First-principles data

* amorphous In-Zn-O with In:Zn = 1:5, O atom (bonded to 4 Zn; 2.82 Å from the defect) at interstitial H (charge -1; as a hydroxyl; nearest metals Zn at 2.4 Å, Zn at 2.5 Å, Zn at 2.5 Å, Zn at 2.5 Å and Zn at 2.6 Å): r2SCAN (remark: such values missed their lab check; a learned potential made the glass; it may ionize in a larger cell; metals trap two of the electrons, and in HSE06 such forms are almost never as stable as charge +1; the sign means little, as η is near 1) C_Q (e²qQ/h) of ¹⁷O 2.41 MHz, asymmetry ηQ of the quadrupole coupling tensor 0.90
* Al3Sc (Pm-3m), freestanding nanowire (growth direction [100], diameter 0.65 nm), Al6Sc2 per period, 8 atoms in total: r2SCAN fractional coordination loss 1 − ⟨Z⟩/Z_bulk of the ideal cut (neighbors within 3.47 Å) 44 %, undercoordinated atom fraction (as cut, before relaxation) 100 %
* 4H-SiC, N–N defect pair (N(C)–N(i)), 4H polytype, charge +1, spin 1/2, on the quasi-cubic site of C, about Cs symmetry, nucleus: C with 4 Si at 1.85 to 1.89 Å, 2.77 Å from the atom with the most spin, mean of 2 alike: DD-PBE0 on HSE06 geometries ¹³C Fermi contact term a 15.5 MHz, ¹³C anisotropic hyperfine parameter b (A∥ = a + 2b) 2.76 MHz, spin-up minus spin-down electron count in the atom's Voronoi cell 0.025 electrons
* splitting of adsorbed O2 into 2 adsorbed oxygen atoms on the silicon-terminated (112) face of tetragonal MoSi2 already carrying 7.3 oxygen atoms per square nanometer, cell cross-section 1.24 nm^2: r²SCAN+rVV10//rev-vdW-DF2 (remark: the same calculation in rev-vdW-DF2 missed its lab check on clean surfaces' barriers; the surface itself rearranges; the layer rearranges into a lower form than its reference; the layer has a lower arrangement that the search missed; counts from the reactant's rearranged layer; the top may be too high, as its layer is in a higher form than the reactant's; may include a further rebuilding of the surface) reverse activation energy relative to the separately adsorbed products 6.76 eV
* a-SiO2 with a surface OH coverage of 4.1 per nm², reaction [C2H3O2]* + Mo(C6H6)2 → [C2H3O2]Mo(C6H6)* + C6H6 at a full inhibitor layer of acetic acid (bound by AcOH + OH* → C2H3O2* + H2O; 3.4 per nm²), 1.45 nm² surface unit cell, gas-phase pressure of 10 Pa: transition-state theory on HSE06-D3(BJ)//r²SCAN+rVV10 (remark: not checked against measurements; from a constrained structure, not a true saddle; one patch of a glass that a learned potential made; the slab has a lower form; with estimated vibrations) activation energy for reaction out of the adsorbed state from the Arrhenius equation at 250 °C 2.16 eV, log10(k/s⁻¹) from the adsorbed state at 250 °C -8.8
* bond-breaking step that turns adsorbed C2H6 into adsorbed C2H5 plus hydrogen adatom on Al/Ir-terminated IrAl(110): optB88-vdW//rev-vdW-DF2 (remark: not checked against measurements) ΔE of reaction with adsorbates at infinite separation 0.01 eV
* MoO2(NH2)Br(ad) → MoO2(HBr)(NH)(ad) step on the Mo/N termination of β-Mo2N(001): RPBE//rev-vdW-DF2 (remark: this method puts whole depositions too far uphill) ΔE of reaction with adsorbates at infinite separation 2.47 eV
* Hf0.5Zr0.5O2 in the antipolar Pbca phase with Sc substituting on 6.25% of cation sites and O-site vacancies on 1.56% (compensating) plus 1.56% (uncompensated) of O sites, stress-free, Hf15Zr15Sc2O62 SQS supercell, one configuration: r²SCAN+rVV10 effective CN of O 3.4, d_mean(O), bond length 2.135 Å